DFT results

A Zn–vacancy defect pair (Zn_{Cu}–V_{O}) in cuprite Cu2O (charge -1, atom: Cu with 1 O at 1.94 Å, 2 Cu at 2.34 to 2.38 Å and 1 Zn at 2.58 Å, 1.5 Å from the defect) was studied in r²SCAN ΔSCF (remark: such values missed their lab check, which had only other elements; less sure, as charge may have moved towards the hole), where its ΔBE(Cu 2p) vs. defect-free bulk equals -0.59 eV and its screening contribution to the Cu 2p binding-energy shift with respect to the pristine crystal equals -0.18 eV.
Within r²SCAN ΔSCF, a Ga–Cu defect pair (Ga_{Al}–Cu_{i}) in alpha-Al2O3 (charge +1, atom: Cu with 6 O at 2.05 to 2.07 Å and 2 Al at 2.18 to 2.20 Å, part of the defect) (remark: such values missed their lab check, which had only other elements) is found to have a Cu 2p core-level binding energy shift relative to substitutional Cu on the Al site in charge state -2 of 2.72 eV, an initial-state component of the Cu 2p XPS chemical shift, referenced to copper substituting for aluminum in the -2 charge state of 2.58 eV and a final-state screening term in ΔEB(Cu 2p) relative to Cu_Al(q = -2) of 0.14 eV.